According to PBEsol on HSE06 geometries, antisite gallium on the nitrogen sublattice (GaN) in wurtzite gallium nitride in P63mc, no. 186 (charge -1, spin 1/2, about Cs symmetry, nucleus: Ga with 3 N at 1.93 to 1.96 Å and 1 Ga at 2.26 Å, 2.26 Å from the atom with the most spin) has a ⁶⁹Ga quadrupole coupling constant of -7.63 MHz and a Voronoi atomic spin population ρ of 0.138 electrons.